DFT results

When LaCu2Al10 (No. 69) is calculated with r2SCAN, the mean E_vac for a set of vacancies is 0.46 eV.

We ran PBEsol on the (001) surface plane of U3Hf5C8 (No. 12) and found that its E_surf is 1.39 J/m^2.

We ran r2SCAN on YCuOTe (No. 129) and found that its shear modulus is 31 GPa and its Young's modulus E is 83 GPa.

When the (311) surface plane of Mg4ON2 (No. 227) is calculated with r2SCAN+rVV10 (remark: may be polar), the E_surf is 1.77 J/m^2.

When La3CuS5 (Pnma) is calculated with HSE06, the theoretical band gap Eg is 1.84 eV.

We ran r2SCAN on the (101) surface plane of TmRhGe (No. 62) and found that its work function φ is 3.16 eV.

We ran r2SCAN+rVV10 on the (110) surface plane of CuAlSi2P4 (No. 82) (remark: may be polar) and found that its E_surf is 1.23 J/m^2.

When the (0001) surface plane of Ta12TlGe3C6Se6 (No. 189) is calculated with the study of adsorption in HSE06 (starting from r2SCAN's structures), the O adsorption energy (HSE06) is 2.70 eV.

When Heusler ScPt2Al is calculated with r2SCAN, the magnetization M is 0.00 μ_B/atom.

We ran r2SCAN+rVV10 on CsK3Sn2Cl8 (No. 1) and found that its ΔEf is -1.85 eV atom⁻¹.

When CaScAlSiO6 (No. 14) is calculated with r2SCAN+U ΔSCF, scaled to measurement, the estimated lowest 4f→5d absorption energy of Ce³⁺ is 3.69 eV.

We ran r2SCAN+rVV10 on Rb3Zr2I6Br (No. 15) and found that its bulk modulus K is 17 GPa.

When Ga3P6N13 (No. 160) is calculated with r2SCAN, the mass per unit volume is 3.80 g cm⁻³, the E_hull (compound itself excluded from the hull) is -59 meV atom⁻¹ and the cohesive energy of the solid is 4.68 eV atom⁻¹.

When the (31-2) surface of Y5GaTe4 (C2/m) is calculated with r2SCAN (remark: on (31−2), N next to Y, H to Ga and Y), the energy barrier for NH3 dissociation from the molecularly adsorbed state (r²SCAN) is 0.96 eV, the DFT-r2SCAN transition-state energy for bond cleavage in NH3 is -0.11 eV and the r²SCAN co-adsorption energy of adjacent NH3 fragments is -1.13 eV.

We ran HSE06 on NaZnP (No. 194) and found that its theoretical minimum vertical gap between the valence and conduction bands is 1.96 eV.

We ran r2SCAN, against HSE06's band edges on Ni on Cu's site in NaLi5Cu4Be5Sn4SiS20 (I-4) and found that its donor transition level below the conduction band minimum is 1.82 eV, its acceptor level position above Ev is 2.43 eV, its trap depth of the deepest defect level, relative to the nearest band edge is 0.98 eV, its defect emission peak energy is 1.55 eV and its classical carrier capture barrier ΔEb is 2.21 eV.

We ran r2SCAN+U on Cu2NiO4 (No. 15) and found that its maximum local magnetic moment is 1.68 μB, its μ0M is 0.00 T and its energy of the lowest non-ferromagnetic order relative to the ferromagnetic state is -12 meV per magnetic atom.

When Y2Hf2Mo7O28 (No. 15) is calculated with r2SCAN, the cell volume per atom is 16.8 Å³/atom.

We ran r2SCAN on the (110) surface plane of ZnAl2GeAs4 (No. 36) and found that its valence band maximum below the vacuum level is 5.22 eV.

We ran r2SCAN+D4 on Nb2Sb3S4 (No. 11) and found that its ΔEf is -0.80 eV atom⁻¹.

When Na2Ti4O9 (No. 165) is calculated with PBEsol, the bulk modulus K is 105 GPa.

When the (103) surface plane of Li7BiS2 (No. 139) (alt. termination) is calculated with r2SCAN+rVV10 (remark: may be polar), the E_surf is 0.51 J/m^2.

We ran r2SCAN on Zr21Si6C6N22 (R-3m) and found that its magnetization M is 0.00 μ_B/atom.

We ran r2SCAN on Mg3Mn2Te5 (No. 44) and found that its bulk modulus K is 39 GPa.

When Sr3SiO5 (P63mc) is calculated with r2SCAN, the ΔEf is -3.18 eV atom⁻¹.

When SnGeSiO6 (No. 102) is calculated with HSE06, the ΔEf is -1.97 eV atom⁻¹.

We ran r2SCAN on Re4TcC3 (No. 156) and found that its bulk modulus K is 416 GPa.

We ran r2SCAN on Ti3W2NiCu3 (No. 107) and found that its ΔEf is -0.17 eV atom⁻¹.

When Cr8V3O18 (No. 1) is calculated with HSE06, the theoretical band gap Eg is 3.00 eV.

We ran rev-vdW-DF2 on α-GeTe and found that its magnetization M is 0.00 μ_B/atom.

When Ti2Fe3Sb (No. 164) is calculated with PBEsol, the bulk modulus K is 206 GPa.

We ran HSE06 on Ca3Ta2O8 (I41/a) and found that its theoretical minimum vertical gap between the valence and conduction bands is 5.87 eV.